Computed values

Ta₂PdSi₂ (Immm, #71) | PET-OMAD-S (machine-learned potential) (remark: without LO-TO splitting) | top zone-centre optical mode: 491 cm^-1
Zn₂Ge₂P₂SbAs (P1, #1), +2.4% (001) biaxial strain | MACE-MPA-0+D3(BJ) (machine-learned potential) (remark: without LO-TO splitting) | top zone-centre optical mode: 345 cm^-1
ZnWN2 (P63mc) | HSE06 (remark: without LO-TO splitting) | top zone-centre optical mode: 897 cm^-1
YScO₄ (Cm, #8), external pressure of 6 GPa | PET-OMAD-S (machine-learned potential) (remark: without LO-TO splitting) | top zone-centre optical mode: 918 cm^-1
V₆N (P-31m, #162) | HSE06 (remark: without LO-TO splitting) | top zone-centre optical mode: 691 cm^-1
Ag₄Pd₄Ge (I4/mmm, #139), lattice fixed to that of Cu₄Ag₄Ge | MACE-MPA-0 (machine-learned potential) (remark: without LO-TO splitting) | top zone-centre optical mode: 193 cm^-1
Pd₂AgGa (I4/mmm, #139) | r2SCAN (remark: without LO-TO splitting) | top zone-centre optical mode: 207 cm^-1
Sc₄O (Pm-3m, #221) | HSE06 (remark: without LO-TO splitting) | top zone-centre optical mode: 296 cm^-1
Mg₂LaBiO₆ (R-3, #148) | r2SCAN (remark: without LO-TO splitting) | top zone-centre optical mode: 634 cm^-1
SrNbIr₂Al (I-4m2, #119) | PET-MAD-S 1.6 (machine-learned potential) (remark: without LO-TO splitting) | top zone-centre optical mode: 309 cm^-1
Fe₃GaAl₂ (P4/mmm, #123), -2.4% (001) biaxial strain | PET-OMat-S (machine-learned potential) (remark: without LO-TO splitting) | top zone-centre optical mode: 337 cm^-1
Ti₃Mo₂Rh (P4/mmm, #123) | HSE06 (remark: without LO-TO splitting) | top zone-centre optical mode: 314 cm^-1
AgCu₈ (I4/mmm, #139), +0.8% (001) biaxial strain | PBEsol (remark: without LO-TO splitting) | top zone-centre optical mode: 256 cm^-1
hexagonal close-packed Ti, [11-20], [1-100] shear strain component = +1.5% | HSE06 (remark: without LO-TO splitting) | top zone-centre optical mode: 180 cm^-1
Ga₂B₂As₃Sb (R3m, #160), lattice fixed to that of Ga₂B₂P₃Sb | PBEsol (remark: without LO-TO splitting) | top zone-centre optical mode: 704 cm^-1
RbLi5H4At2 (C222) | PBEsol (remark: without LO-TO splitting) | top zone-centre optical mode: 898 cm^-1